According to r²SCAN, TiGeO4 (Cmmm) has a formation enthalpy of -2.56 eV atom⁻¹.

According to r²SCAN, the (101) face of Os2Si3 (osmium sesquisilicide) (P-4c2) (remark: may be polar) has a surface energy per unit area of 2.37 J/m².

At the r²SCAN level, Bi12GeO20 (I23) shows a B0 of 62 GPa. In the lab, it shows a bulk modulus of 63.3 GPa.

At the r²SCAN level, ZrFe4Ge2 (Pnnm) shows a calculated band gap of 0.00 eV.